DFT results

With r2SCAN+D4, we obtain for monoclinic CIY (C2/m) (orbitals: C I Y) an ionisation energy of a free-standing layer of 4.41 eV, a vacuum level difference across the freestanding monolayer of 0.00 eV, a calculated band gap shift of the free-standing single layer relative to the bulk of 0.00 eV, an isolated-layer net areal moment density m/A of 0 μB per nm² and an area-normalized exfoliation energy of 11.2 meV/Å².